Computed values

Compound & Symmetry & Functional & Net magnetic moment [μB per atom] \\
\hline
yttrium monosulfide & No. 99 & r2SCAN+rVV10 & 0.0 \\